First-principles data

Crystal	Symmetry	System	Theory	Remark	Result
MgAuBi	P4/nmm, tetragonal	-	DFT-PBE	-	electronic density of states near the Fermi level (within about 0.2 eV) 0.246 states/eV per atom
Ag₅NiSn₂	Pm, monoclinic	+1% biaxial strain in the (100) plane	DFT-PBEsol	-	electronic density of states near the Fermi level (within about 0.2 eV) 0.383 states/eV per atom; strain energy 1.309 meV atom⁻¹; avg. in-plane stress (+ = tension) 1.159 GPa
SrCaTa₂O₆	Amm2, orthorhombic	on the lattice of SrCaRu2O6	DFT-PBE	-	electronic density of states near the Fermi level (within about 0.2 eV) 0.279 states/eV per atom
TaWSe₂Te₂	P-6m2, hexagonal	+1.5% biaxial strain in the (0001) plane, other dimensions held	PBE+D3(BJ)	-	electronic density of states near the Fermi level (within about 0.2 eV) 0.802 states/eV per atom; strain energy 3.005 meV atom⁻¹; avg. in-plane stress (+ = tension) 1.454 GPa
In₄P₃N	P-43m, cubic	-	rVV10	doubtful	electronic density of states near the Fermi level (within about 0.2 eV) 0.041 states/eV per atom
copper	-	-	DFT-PBEsol	-	electronic density of states near the Fermi level (within about 0.2 eV) 0.299 states/eV per atom; average Fermi velocity 10.92 10⁵ m/s
Li₂LaCd	Fm-3m, cubic	on the lattice of Li2LaIn	RPBE+D3	-	electronic density of states near the Fermi level (within about 0.2 eV) 1.147 states/eV per atom; average Fermi velocity 2.637 10⁵ m/s
SnGe	Pmm2, orthorhombic	-1% uniaxial strain along [010]	DFT-r2SCAN	doubtful	electronic density of states near the Fermi level (within about 0.2 eV) 0.060 states/eV per atom
SnSi3Ge4	R3m	-2.25% biaxial strain in the (0001) plane, other dimensions held	DFT (LDA)	-	electronic density of states near the Fermi level (within about 0.2 eV) 0.085 states/eV per atom; strain energy 13.15 meV atom⁻¹; avg. in-plane stress (+ = tension) -4.292 GPa
TaWMo₂P₄	P-6m2, hexagonal	-	DFT-PBE	-	electronic density of states near the Fermi level (within about 0.2 eV) 0.817 states/eV per atom
TiNb₃C₂N₂	P-6m2, hexagonal	-	DFT (LDA)	-	electronic density of states near the Fermi level (within about 0.2 eV) 0.436 states/eV per atom
FeMn₂Ni	P4/mmm, tetragonal	-	DFT (LDA)	-	electronic density of states near the Fermi level (within about 0.2 eV) 1.353 states/eV per atom; average Fermi velocity 2.705 10⁵ m/s; modulus of rigidity (Hill average) 178.0 GPa; Hill Young's modulus E_H 450.8 GPa; c11 475.5 GPa; c12 260.2 GPa